BaSbO₂Cl (Cmcm) by r2SCAN+rVV10 => E_form -2.39 eV atom⁻¹
Ba₂CuO₂Cl (R3̄m) by r2SCAN+rVV10 => E_form -2.38 eV atom⁻¹
silicon phosphide (P6₃/mmc) by r2SCAN+rVV10 => E_form -0.17 eV atom⁻¹ [experiment: SiP (Cmc21): formation enthalpy -61.9 kJ/mol (298 K)]
CaLa₂Bi₂ (P4/mbm) by DFT (PBEsol) => E_form -0.92 eV atom⁻¹
zinc aluminate spinel (Fd3̄m) by hybrid DFT (HSE06) => E_form -2.76 eV atom⁻¹ [experiment: formation enthalpy -493.6 kcal/mol, or -3.058 eV/atom (gahnite, 298 K)]
Ti3Ta3N (Fd-3m) by DFT (r2SCAN) => E_form -0.31 eV atom⁻¹
ZnAlAsTe (R3m) by r2SCAN+rVV10 => E_form -0.52 eV atom⁻¹
Rh3Te2 (Cmcm) by DFT (r2SCAN) => E_form -0.28 eV atom⁻¹
SrPdZn (Imma), no spin by DFT (r2SCAN) => E_form -0.47 eV atom⁻¹
NaNb₆Te₈ (P3̄) by r2SCAN+rVV10 => E_form -0.60 eV atom⁻¹
ZnSnSbP (Cc) by DFT (r2SCAN) => E_form -0.17 eV atom⁻¹
BaNdInO4 (P21/c) by DFT (r2SCAN) => E_form -2.80 eV atom⁻¹
HfGeTe₄ (Cmc2₁) by vdW-DF-cx => E_form -0.46 eV atom⁻¹
LaGaTe2 (R-3m) by DFT (r2SCAN) => E_form -1.15 eV atom⁻¹
In₂SnSe (I4̄2d) by r2SCAN+rVV10 => E_form -0.28 eV atom⁻¹
Gd₃CuO₆ (Cmc2₁) by r2SCAN+U => E_form -2.96 eV atom⁻¹
CaHI (P4/nmm) by r2SCAN+rVV10 => E_form -1.30 eV atom⁻¹
SrMg (Pm3̄m), no spin by DFT (r2SCAN) => E_form -0.05 eV atom⁻¹
VCu₂ (P4/nmm) by DFT (r2SCAN) => E_form 0.01 eV atom⁻¹
CaMg(AsO₄)F (C2/c) by r2SCAN+rVV10 => E_form -2.78 eV atom⁻¹
Fe₄Ni₃ (P1̄) by DFT (r2SCAN) => E_form -0.06 eV atom⁻¹
Ag₂Ti₆O₁₃ (C2/m), no spin by DFT (r2SCAN) => E_form -2.87 eV atom⁻¹
Cd₃ZnSe₄ (I4̄2m) by r2SCAN+rVV10 => E_form -0.75 eV atom⁻¹
Cs2K2TeO5 (P42/mnm) by DFT (r2SCAN) => E_form -1.61 eV atom⁻¹
hexagonal gadolinium indate by DFT (r2SCAN) => E_form -2.79 eV atom⁻¹
Hf₅CON₃ (R3m), no spin by DFT (r2SCAN) => E_form -1.82 eV atom⁻¹
CsCuO2 (Cmcm) by hybrid DFT (HSE06) => E_form -0.94 eV atom⁻¹
Cu2GaBSe4 (I-4) by r2SCAN+rVV10 => E_form -0.36 eV atom⁻¹
SrCaCdP₂ (Cmc2₁), no spin by DFT (r2SCAN) => E_form -1.07 eV atom⁻¹
Sr₂Bi₃ (Pnna) by DFT (r2SCAN) => E_form -0.84 eV atom⁻¹
BaAs₂O₆ (C2/c) by DFT (r2SCAN) => E_form -1.91 eV atom⁻¹
Mo₈Zn₅₅S (Fm3̄m), no spin by DFT (r2SCAN) => E_form 0.00 eV atom⁻¹